Task: estimate the optB86b-vdW result for the (1 1 0) face of tetragonal NiCuAl2 (space group P4/mmm) (slab thickness = 6.2 Å).
Answer: DOS within ~0.2 eV of EF 0.430 states/eV per atom

Q: What does PW91 give for the (0 1 0) face of orthorhombic VPtNi (space group Imm2) (slab thickness = 7.3 Å)?
A: The DOS within ~0.2 eV of EF is 1.293 states/eV per atom.